Simulation summary

With optB86b-vdW, we obtain for a 3-layer stack of α-In2Se3-type Ga2Se3 (fourfold side down) in AbBcA BcCaB CaAbC stacking (sites lettered from the bottom, anions in capitals) (remark: not checked against measurements; rough, as the gap is nearly or fully closed; sensitive to the choice of valence shells) a spacing between the facing atomic planes of layers 1 and 2 (from the bottom) of 3.102 Å and a spacing between the facing atomic planes of layers 2 and 3 (from the bottom) of 3.101 Å.
With r²SCAN+rVV10, we obtain for a 5-layer stack of H-MoTe2 in AbA BcB CaC AbA CaC stacking (site order: bottom to top, uppercase = anion) a spacing between the facing atomic planes of layers 1 and 2 (from the bottom) of 3.564 Å, a spacing between the facing atomic planes of layers 2 and 3 (from the bottom) of 3.556 Å, a spacing between the facing atomic planes of layers 3 and 4 (from the bottom) of 3.559 Å and a spacing between the facing atomic planes of layers 4 and 5 (from the bottom) of 3.566 Å.
Calculations on a 4-layer GaS stack with AbbA BaaB AbbA BaaB stacking (site order: bottom to top, uppercase = anion) with rev-vdW-DF2 (remark: not checked against measurements) yield a spacing between the facing atomic planes of layers 1 and 2 (from the bottom) of 3.152 Å, a spacing between the facing atomic planes of layers 2 and 3 (from the bottom) of 3.147 Å and a spacing between the facing atomic planes of layers 3 and 4 (from the bottom) of 3.152 Å.